DFT results

Q: What does DFT (PBEsol) give for Hg₅MgSeTe₅ (P3m1, trigonal) (uniaxial [1-100] strain of -2.25%, laterally clamped)?
A: The refractive index at 193 nm is 1.338 and the extinction coefficient at 193 nm is 2.137.